GGA-PBEsol run on BaCd5 in P6/mmm, on the lattice of BaAg5 finished: room-temperature resistivity = 15.5 μΩ-cm
GGA-PBEsol run on AlC2Ti2V in P63mc finished: room-temperature resistivity = 30.0 μΩ-cm